Simulation summary

monoclinic O2Zr (P21/c), pair made of a H interstitial and a H interstitial, charge -1, spin 1/2, about C1 symmetry, nucleus: H with 2 Zr at 1.92 to 2.07 Å and 2 O at 2.17 Å, part of the defect, 3.63 Å from the atom with the most spin | hybrid DFT (HSE06) (remark: this charge is never the stable one) | ¹H HFC A_xx (principal value of smallest magnitude): 1.04 MHz | ¹H principal hyperfine coupling constant (intermediate in magnitude): -1.79 MHz | ¹H HFC A_zz (principal value of largest magnitude): -2.34 MHz
vacant O site at the 180° domain wall lying in the (100) plane of the polar o-phase (Pca2₁) of HfO2, with the tetragonal pattern reversed and the polar layers in register, charge +2, defect at (0.25, 0.75, 0.25) of the non-polar parent's cell, 3-fold O site, one defect per 51 Å² of wall | PBEsol on r2SCAN+rVV10 geometries (remark: not checked against measurements; the wall slides freely from some places; the wall is held partway through a step, so it depends on the defects' spacing; uncorrected for its images' field, which can attract the wall) | binding energy of the defect to the domain wall, positive for attraction: 1.099 eV
amorphous InGaZnO4, Ga atom (bonded to 4 O; 3.28 Å from the defect) at an O vacancy holding one H (charge -1; as H on metal; the missing O was bonded to 3 In and 1 Ga; nearest metals Ga at 1.5 Å, Zn at 1.9 Å, Ga at 2.2 Å, Zn at 3.2 Å and Ga at 3.3 Å) | LAK on r2SCAN geometries (remark: such values missed their lab check; a learned potential made the glass; metals trap two of the electrons, and in HSE06 such forms are almost never as stable as charge +1) | nuclear quadrupole coupling constant C_Q of ⁷¹Ga: 11.7 MHz
the aqueous oxidation of the Si-H bond of Si(SiH3)3-H (a cluster model of silicon) by ClO⁻, 3 further explicit waters, etchant at 1 mol/L, an alternative to the lowest path found, one-step oxidation | r2SCAN-D4/SMD//B3LYP-D4 (remark: this method missed its lab check) | Gibbs energy of activation at 25 °C taken as the largest increase from the reactants or any preceding minimum: 52.2 kJ/mol
Zn/Zr co-substituted wurtzite AlN with cation-site fractions of 16.7% Zn and 16.7% Zr, (0001) layer biaxially strained by -1%, one Al32Zn8Zr8N48 quasirandom cell, no configurational averaging | r2SCAN+rVV10 (remark: not checked against measurements) | c-axis longitudinal speed of sound under open-circuit conditions: 8.61 km/s
Ti(NH)F on N/Ti-terminated TiN(100) | rev-vdW-DF2 (remark: this method missed its lab check) | formation energy w.r.t. Ti(s) + HF(g) + NH3(g) + H2(g): -2.36 eV
dissociative electron ionisation of an isolated GeH2(NH2)2 molecule into GeH2(NH2)⁺, neutral NH2 and 2 outgoing electrons | ωB97M-V//ωB97X-D3(BJ) (remark: not checked against measurements) | reaction threshold energy from thermochemistry at 0 K: 10.38 eV
fluorine-doped silicate glass (SiOF) with 7 at% F (Si36F8O68 supercell), reaction Si-F + HF → Si-F + HF of one molecule with one Si-F bond, at one 1.58 Å bond picked for a low transition state, with the attacked Si bonded to F at 1.58, O at 1.60, O at 1.61 and O at 1.61 Å, and the leaving F to Si at 1.58 Å, the 2nd of 2 such | transition-state theory on r2SCAN+rVV10 (remark: not checked against measurements; the glass is a bond-switching model; may be several orders of magnitude too high; no tunnelling or back reaction) | common logarithm of the rate constant in s⁻¹ at T = 25 °C, given a molecule neighboring the bond: -12.5 | decadic logarithm of the rate in s⁻¹, normalised per bond, with the dissolved molecules in equilibrium with 1 bar of gas at 25 °C: -12.5